First-principles data

Compound  System  Method  Remark  Result
free-standing (100) slab of cubic (Fm-3m) ZrO2 with 6 cation layers  with 1 H2O taken up on each face per 26 Å² cell  r2SCAN+rVV10  not checked against measurements; the film left that phase as it relaxed, and what it became depends on the search  d_1,2 (cation layers numbered from the surface, mean of both surfaces) 2.627 Å; d_2,3 (cation layers numbered from the surface, mean of both surfaces) 2.642 Å; d_3,4 (cation layers numbered from the surface, mean of both surfaces) 2.638 Å
free-standing wurtzite (P6_3mc) ZnO(0001) slab with 6 cation layers  2×2 cell, with 1 × (NH2⁻ added on the positive face and H⁺ added on the negative face) per 36 Å² cell  r2SCAN+rVV10  not checked against measurements  separation of cation layers 1 and 2 (layer 1 at the face with positive polarization charge) 2.491 Å; separation of cation layers 2 and 3 (layer 1 at the face with positive polarization charge) 2.548 Å; separation of cation layers 3 and 4 (layer 1 at the face with positive polarization charge) 2.542 Å; separation of cation layers 4 and 5 (layer 1 at the face with positive polarization charge) 2.545 Å; separation of cation layers 5 and 6 (layer 1 at the face with positive polarization charge) 2.552 Å
a free-standing (111) film of 8 cation layers cut from non-polar orthorhombic (Pbcn) Hf0.5Zr0.5O2  indexed on a 4.9 × 5.7 × 5.2 Å cell, Hf and Zr in alternate planes, bare  r2SCAN+rVV10  not checked against measurements; it may have no barrier to the lower form; only metastable  interlayer spacing between cation layers 1 and 2 (numbered from the surface with the higher vacuum level) 3.034 Å; interlayer spacing between cation layers 2 and 3 (numbered from the surface with the higher vacuum level) 3.047 Å; interlayer spacing between cation layers 3 and 4 (numbered from the surface with the higher vacuum level) 3.038 Å; interlayer spacing between cation layers 4 and 5 (numbered from the surface with the higher vacuum level) 3.039 Å; interlayer spacing between cation layers 5 and 6 (numbered from the surface with the higher vacuum level) 3.040 Å; interlayer spacing between cation layers 6 and 7 (numbered from the surface with the higher vacuum level) 3.039 Å
substrate-free ultrathin HfO2 film (polar orthorhombic Pmn21 parent phase, (011) orientation, 5 cation layers)  indexed on a 3.4 × 5.1 × 3.8 Å cell, at -3% biaxial strain, bare, faces named by its polarization as cut  r2SCAN+rVV10  not checked against measurements; the film left that phase as it relaxed, and what it became depends on the search  separation of cation layers 1 and 2 (layer 1 at the face with positive polarization charge) 3.223 Å; separation of cation layers 2 and 3 (layer 1 at the face with positive polarization charge) 3.242 Å; separation of cation layers 3 and 4 (layer 1 at the face with positive polarization charge) 3.242 Å; separation of cation layers 4 and 5 (layer 1 at the face with positive polarization charge) 3.223 Å